Calculated properties

[r2SCAN] ScTaFe4 (space group P-6m2), (10-12) surface: surface energy = 2.61 J/m2
[r²SCAN+rVV10] Ca4Sn3Te7 (space group R-3m), (01-18) surface: surface energy = 0.48 J/m2
[HSE06] AgScCl4 (space group #65): calculated band gap = 3.25 eV
[r²SCAN+rVV10] KPb2BiSe2S2 (space group #12): magnetic moment = 0.00 μB/atom